Computed values

- OsSi2 [Fm-3m]: MACE-MPA-0 (machine-learned potential) C11 131.5 GPa, C12 186.6 GPa, C44 9.10 GPa
- Li$_2$SSc$_2$Te$_3$ [C2, #5]: DD-r2SCANH calculated bandgap 2.99 eV
- AgNaSn2Cl6 [R3]: PBEsol+D3(BJ) calculated bandgap 3.29 eV
- Rh$_9$TiZr$_2$ [P$\bar{3}$m1, #164]: DFT-PBEsol mean density of states in a window of roughly ±0.4 eV centred on E$_F$ 0.893 states/eV per atom, Hill shear modulus 129.6 GPa, Young's modulus (Voigt–Reuss–Hill average) 330.4 GPa, C11 442.4 GPa, C12 158.6 GPa, C13 132.3 GPa
- AgBa$_2$CuO$_3$ [Cm, #8]: DFT (r2SCAN) Cu–neighbour distance averaged over the 2 closest atoms 1.794 angstrom, Ag–neighbour distance averaged over the 2 closest atoms 2.019 angstrom
- AlTe$_2$Y [Pm, #6]: DFT (r2SCAN) formation energy from the elements -1.07 eV/atom
- HfIrMgTl [F$\bar{4}$3m, #216]: PET-OMAD-S (machine-learned potential) mean atomic volume 17.9 Å³ per atom
- Co$_2$CrSe$_4$ [P$\bar{4}$2m, #111]: vdW-DF-cx calculated bandgap 0.00 eV
- HfP$_2$V$_3$ [I4mm, #107], -1.5% (110) biaxial strain: MS-B86bl mean density of states in a window of roughly ±0.2 eV centred on E$_F$ 0.689 states/eV per atom, total energy per atom referenced to zero strain 9.734 meV/atom, mean in-plane stress (negative in compression) -7.443 GPa
- O$_4$SiSn [P222$_1$, #17]: vdW-DF3-opt1 calculated bandgap 2.81 eV
- AgCu$_2$PSe$_4$ [I$\bar{4}$2m, #121]: DFT-PBEsol (remark: without LO-TO splitting) highest optical phonon frequency at Γ 357 cm-1
- Cs$_2$InO$_4$Tl [P2/m, #10]: TASK (remark: doubtful) hole effective mass (harmonic mean over directions) 1.201 m_0
- BrCsLi$_2$Te [I4mm, #107]: r2SCAN-L formation energy from the elements -1.47 eV/atom
- InO$_6$ScW [P$\bar{3}$1c, #163]: DFT-PBEsol lowest q = 0 optical phonon frequency ν$_{opt}$ (minus sign if imaginary) 86.66 cm-1, direction-averaged optical dielectric constant 5.400, isotropically averaged refractive index n(λ → ∞) 2.324, optical anisotropy Δn (n$_e$ − n$_o$) -0.211
- Co$_5$NiPt$_3$ [P31m, #157]: DFT (r2SCAN) (remark: doubtful: the result may have an error that comes from the set-up or the analysis) highest zone-center phonon frequency of the computed cell 287.1 cm-1
- PdGe [P4/nmm]: DFT-PBEsol mean density of states in a window of roughly ±0.2 eV centred on E$_F$ 0.220 states/eV per atom, average Fermi velocity 7.987 10⁵ m/s, Drude plasma energy ħω_p averaged over directions 5.406 eV, ab-plane unscreened plasma frequency 5.165 eV, unscreened plasma frequency along c 5.859 eV, product of resistivity and electron mean free path, averaged over directions 17.12 10⁻¹⁶ Ω m²